Calculated properties

Q: What does r²SCAN+rVV10 give for the reaction PH3(g) → PH2* + H* (dissociative adsorption) at the two atoms of one dimer (bare Si and bare Si) on 3C-SiC(001)-2×1 with H on all other surface sites (lateral cell area of 1.52 nm²)?
A: The zero-point vibrational energy (ZPVE) correction to the barrier height, measured from the adsorbed state is -0.09 eV, the ZPE correction to the apparent activation barrier, measured from the separated reactants is 0.02 eV, the change in the pre-reaction adsorption energy on including ZPE is 0.11 eV and the zero-point correction to ΔE_rxn, from the separated reactants to the product is 0.11 eV.

Task: estimate the HSE result for the Mg-Sc pair (Mg_Hf–Sc_Hf) in monoclinic hafnium oxide (P2_1/c) (lowest-energy configuration for each charge state) (remark: the pair may not be bound; its two charges lie on unlike sites or axes; not checked against measurements).
Answer: ε(-1/-3) − E_VBM at ΔV/V = -1.5% (hydrostatic) 1.695 eV, ε(-1/-3) − E_VBM at ΔV/V = +1.5% (hydrostatic) 1.618 eV, defect level E(-1/-3) − Ev, (001) biaxial strain of -2% 1.784 eV, defect level E(-1/-3) − Ev, (001) biaxial strain of +2% 1.579 eV, defect level E(-1/-3) − Ev, uniaxially stressed along [100] to -1% strain 1.689 eV and defect level E(-1/-3) − Ev, uniaxially stressed along [100] to +1% strain 1.619 eV

Q: What does r²SCAN on HSE06 geometries give for Cr on Ge's site in diamond-cubic Ge (Fd-3m) (at the measured lattice, charge -1, spin 3/2, about C3v symmetry, nucleus: Ge with 4 Ge at 2.42 to 2.45 Å, 4.12 Å from the atom with the most spin, mean of 3 alike) (remark: may be spin-contaminated; sensitive to the k-mesh)?
A: The spin-up minus spin-down electron count in the atom's Voronoi cell is 0.015 electrons.

Q: What does r²SCAN+rVV10//rev-vdW-DF2 give for the reaction Si3H8* + I* → SiH3SiH2SiH2* + HI* on Si-terminated Mo3Si(110) precovered with 5.9 I per nm² (lateral cell area: 1.35 nm²) (remark: the same calculation in rev-vdW-DF2 missed its lab check on clean surfaces' barriers; it may split as it lands; the layer rearranges into a higher form than its reference, and a lower one may exist)?
A: The E_act vs. separately adsorbed reactants is 2.08 eV.